First-principles data

Calculations on CsI₈Rb₃ (Cm, monoclinic) with r²SCAN (remark: doubtful) yield a directional harmonic mean hole mass ⟨1/mh*⟩⁻¹ of 0.441 m₀.
Calculations on La₈S₉Se₃ (Pm, monoclinic) with N12 yield a directional harmonic mean hole mass ⟨1/mh*⟩⁻¹ of 0.620 m₀ and an alloy formation enthalpy from the Pnma parent compounds La₂S₃ and La₂Se₃ of 5.047 meV per atom.
With rev-vdW-DF2, we obtain for MgPb₂S₃ (P3̄m1, trigonal) a directional harmonic mean hole mass ⟨1/mh*⟩⁻¹ of 0.235 m₀, a G_VRH of 32.39 GPa, a Hill Young's modulus EH of 83.07 GPa, an elastic stiffness coefficient c11 of 97.12 GPa and an elastic stiffness coefficient c12 of 41.39 GPa.
With PBEsol+SOC, we obtain for LiGaSe2 (P-4m2) a directional harmonic mean hole mass ⟨1/mh*⟩⁻¹ of 0.393 m₀.
Calculations on Ba₃CdO₈Sn₂ (Pm, monoclinic) with HSE06 yield a directional harmonic mean hole mass ⟨1/mh*⟩⁻¹ of 2.268 m₀.
With OFR2, we obtain for Ge₂O₆Zr (Cm, monoclinic) (remark: doubtful) a directional harmonic mean hole mass ⟨1/mh*⟩⁻¹ of 3.525 m₀.
Calculations on BeS₄Zn₃ (I4̄2m, tetragonal) with GGA-PBEsol yield a directional harmonic mean hole mass ⟨1/mh*⟩⁻¹ of 0.419 m₀, a G_VRH of 40.55 GPa, a Hill Young's modulus EH of 104.8 GPa, an energy per atom referenced to the P4̄3m structure of -7.94 meV per atom and a ν (Hill average) of 0.292.
With GGA-PBEsol, we obtain for AuBr₃Cs₂Rb₂ (Cmmm, orthorhombic) a directional harmonic mean hole mass ⟨1/mh*⟩⁻¹ of 1.700 m₀, a G_VRH of 5.85 GPa, a Hill Young's modulus EH of 15.15 GPa, a Γ-point frequency of the computational cell's topmost phonon branch of 88.41 cm⁻¹, an alloy formation enthalpy from the Cmmm parent compounds Cs₄AuBr₃ and Rb₄AuBr₃ of 6.288 meV per atom and a ν (Hill average) of 0.296.
With LDA, we obtain for CsCuF₆Fr₂ (Fm3̄m, cubic) a directional harmonic mean hole mass ⟨1/mh*⟩⁻¹ of 1.828 m₀ and a largest atomic spin magnetic moment of 1.054 Bohr magnetons.
Calculations on F₆GaNaSn (P3, trigonal) with TASK (remark: doubtful) yield a directional harmonic mean hole mass ⟨1/mh*⟩⁻¹ of 6.315 m₀.
Calculations on BaO₃Pd (P6₃22, hexagonal) with LDA yield a directional harmonic mean hole mass ⟨1/mh*⟩⁻¹ of 1.979 m₀.
Calculations on AuCdI3 (C2/m) with rVV10 (remark: doubtful) yield a directional harmonic mean hole mass ⟨1/mh*⟩⁻¹ of 1.106 m₀.
Calculations on InO₂Rb (R3̄m, rhombohedral) with r²SCAN+rVV10 (remark: doubtful) yield a directional harmonic mean hole mass ⟨1/mh*⟩⁻¹ of 1.326 m₀.
Calculations on As₅B₂GaIn₂ (Cm, monoclinic) with N12 (remark: doubtful: the gap is so narrow that the bands may be inverted) yield a directional harmonic mean hole mass ⟨1/mh*⟩⁻¹ of 0.075 m₀.
Calculations on Ag3NbS2TeSe (Cm) with r²SCAN yield a directional harmonic mean hole mass ⟨1/mh*⟩⁻¹ of 0.636 m₀, a Γ-point frequency of the computational cell's topmost phonon branch of 392.2 cm⁻¹ and an alloy formation enthalpy from the Cmm2 parent compounds Ag₃NbS₂Se₂ and Ag₃NbS₂Te₂ of -3.349 meV per atom.
With GGA-PBEsol, we obtain for Al₃As₂P (P3m1, trigonal) a directional harmonic mean hole mass ⟨1/mh*⟩⁻¹ of 0.272 m₀, a G_VRH of 41.65 GPa, a Hill Young's modulus EH of 105.8 GPa, an elastic stiffness coefficient c11 of 140.5 GPa and an elastic stiffness coefficient c12 of 49.41 GPa.
Calculations on Cs₂H₂Pd (I4/mmm, tetragonal) with r²SCAN (remark: doubtful) yield a directional harmonic mean hole mass ⟨1/mh*⟩⁻¹ of 1.192 m₀.
With GGA-PBEsol, we obtain for AgKTe (P4/nmm, tetragonal) a directional harmonic mean hole mass ⟨1/mh*⟩⁻¹ of 0.294 m₀, a G_VRH of 12.04 GPa, a Hill Young's modulus EH of 31.31 GPa, an elastic stiffness coefficient c11 of 52.68 GPa and an elastic stiffness coefficient c12 of 8.28 GPa.
With r²SCAN, we obtain for Au2SiS3 (Cc) a directional harmonic mean hole mass ⟨1/mh*⟩⁻¹ of 0.698 m₀.
With GGA-PBEsol, we obtain for Li₇O₄Rb (P4̄3m, cubic) a directional harmonic mean hole mass ⟨1/mh*⟩⁻¹ of 2.299 m₀ and a Γ-point frequency of the computational cell's topmost phonon branch of 596.5 cm⁻¹.
Calculations on Li2PdH6 (Fm-3m) with GGA-PBEsol yield a directional harmonic mean hole mass ⟨1/mh*⟩⁻¹ of 0.545 m₀, a G_VRH of 26.51 GPa, a Hill Young's modulus EH of 62.86 GPa, an elastic stiffness coefficient c11 of 61.90 GPa and an elastic stiffness coefficient c12 of 19.07 GPa.
Calculations on Cd₂O₆SrTe (R3̄, rhombohedral) with HSE06 (remark: doubtful) yield a directional harmonic mean hole mass ⟨1/mh*⟩⁻¹ of 3.085 m₀.
With AK13, we obtain for BeMg3SeTe3 (P3m1) a directional harmonic mean hole mass ⟨1/mh*⟩⁻¹ of 0.679 m₀.
With GGA-PBEsol, we obtain for CdHgMg₂Se₄ (I4̄, tetragonal) a directional harmonic mean hole mass ⟨1/mh*⟩⁻¹ of 0.294 m₀, a G_VRH of 14.71 GPa, a Hill Young's modulus EH of 40.12 GPa, a Γ-point frequency of the computational cell's topmost phonon branch of 286.2 cm⁻¹, an alloy formation enthalpy from the I4̄2d parent compounds MgHgSe₂ and MgCdSe₂ of 0.450 meV per atom and a ν (Hill average) of 0.364.
With GGA-PBEsol, we obtain for BrIOSr₂ (Ima2, orthorhombic) (remark: doubtful) a directional harmonic mean hole mass ⟨1/mh*⟩⁻¹ of 1.048 m₀.
With LDA, we obtain for AlBCu₂Se₄ (I4̄, tetragonal) a directional harmonic mean hole mass ⟨1/mh*⟩⁻¹ of 0.392 m₀.
Calculations on RbCsSc2Se4 (P-6m2) with rSCAN yield a directional harmonic mean hole mass ⟨1/mh*⟩⁻¹ of 0.501 m₀.
Calculations on GaKSi (P6₃/mmc, hexagonal) with r²SCAN yield a directional harmonic mean hole mass ⟨1/mh*⟩⁻¹ of 0.169 m₀.
Calculations on GeSe₆Sn₂ (C2/m, monoclinic) with HSE06 (remark: doubtful) yield a directional harmonic mean hole mass ⟨1/mh*⟩⁻¹ of 0.402 m₀.
Calculations on BrSbZn₂ (I4̄2d, tetragonal) with r²SCAN (remark: doubtful) yield a directional harmonic mean hole mass ⟨1/mh*⟩⁻¹ of 3.900 m₀.
Calculations on SeSr₃Te₂ (P3̄m1, trigonal) with LDA yield a directional harmonic mean hole mass ⟨1/mh*⟩⁻¹ of 0.368 m₀.
Calculations on Al₃GaP₆Sc₂ (P31m, trigonal) with LDA yield a directional harmonic mean hole mass ⟨1/mh*⟩⁻¹ of 3.196 m₀.